Computed values

r²SCAN gives arsenopyrite-type FeAsTe (element: Te) an average Te 3d5/2 screening shift of 0.47 eV.